Computed values

PBE predicts that cubic NiCu3 (space group Fm-3m, no. 225) has a lowest ω_opt(Γ) (< 0 if imaginary) of 174.4 cm^-1.
PBEsol gives hexagonal zinc telluride (space group P6422, no. 181) ((0001)-plane biaxial strain: +2.25%) a lowest ω_opt(Γ) (< 0 if imaginary) of 50.15 cm^-1.
LDA predicts that PtTe2 (space group P-3m1) has a lowest ω_opt(Γ) (< 0 if imaginary) of 100.9 cm^-1.
MACE-MPA-0 (machine-learned potential) gives YIn2GaN4 (space group I4/mmm) a lowest ω_opt(Γ) (< 0 if imaginary) of -220.8 cm^-1.
PET-OMAD-S+D3(BJ) (machine-learned potential) predicts that θ-aluminum oxide (space group C2/m, no. 12) ((001)-plane biaxial strain: +1%) has a lowest ω_opt(Γ) (< 0 if imaginary) of 191.8 cm^-1.
PET-OMat-S+D3(BJ) (machine-learned potential) predicts that tetragonal ScInN2 (space group P4/mmm, no. 123) (-0.75% [001] uniaxial strain) has a lowest ω_opt(Γ) (< 0 if imaginary) of 158.9 cm^-1.
PBE gives tetragonal Pb2TiSnO6 (space group P4/mmm, no. 123) a lowest ω_opt(Γ) (< 0 if imaginary) of -212.4 cm^-1.
PBEsol predicts that Cs4ZnCl6 (space group Im-3m) has a lowest ω_opt(Γ) (< 0 if imaginary) of 36.47 cm^-1 and a direction-averaged optical dielectric constant of 2.440.
LDA predicts that hexagonal Ge3Si (space group P-6m2, no. 187) (-3% [0001] uniaxial strain) has a lowest ω_opt(Γ) (< 0 if imaginary) of 47.54 cm^-1.
PET-OMat-S (machine-learned potential) gives Ni6CSi2 (space group P-62m) a lowest ω_opt(Γ) (< 0 if imaginary) of 141.3 cm^-1.
PET-OMat-S+D3(BJ) (machine-learned potential) gives tetragonal K2NiCl4 (space group P4/mmm, no. 123) a lowest ω_opt(Γ) (< 0 if imaginary) of 98.98 cm^-1.
PBEsol gives orthorhombic BST50 (space group Amm2, no. 38) ((001)-plane biaxial strain: +1%) (remark: doubtful) a lowest ω_opt(Γ) (< 0 if imaginary) of -136.9 cm^-1.